Simulation summary

## Au interstitial in a-Ti₃₅Al₁₅N₅₀, initial guess: largest voids, structure relaxed, mean across sites
RPBE on r²SCAN geometries results
remark: the same calculation in r2SCAN missed its lab check; a learned potential made the glass; other atoms move most in some hops; the glass settled further at some sites; single hops understate the barrier to diffusion
barrier of the easiest single hop: 2.27 eV
solution energy at the easiest hop's saddle (against bulk Au): 3.28 eV

## the aqueous cleavage of the Si-O bond of SiH2(SiH3)-OH (a cluster model of silicon) by water, 3 further explicit waters, in pure water, associative path
ωB97M-V/SMD//B3LYP-D4 results
remark: this method missed its lab check
Gibbs energy barrier at 25 °C (largest rise from the reactants or any minimum reached first): 95.7 kJ/mol
log10 of the Eyring rate per bond in s⁻¹ (25 °C, in pure water): -4.0